| Compound | Case | Functional | Remark | d(Si–H) between the attacked and leaving atoms [Å] | Si(attacked)–Cl(molecule) distance [Å] | Distance d(Cl–H) between the molecule's Cl and the H being transferred [Å] | H···H separation (leaving atom to transferred atom) [Å] |
|---|---|---|---|---|---|---|---|
| a-Si:H (10% H, H12Si108 cell) | reaction Si-H + HCl → Si-Cl + H2 of one molecule with one Si-H bond, at one 1.5 Å bond picked as typical, with the attacked Si bonded to H at 1.50, Si at 2.33, Si at 2.35 and Si at 2.48 Å, and the leaving H to 1 Si, with the molecule beside it, before it reacts | r²SCAN+rVV10 | a learned potential made the glass | 1.54 | 3.12 | 1.33 | 1.35 |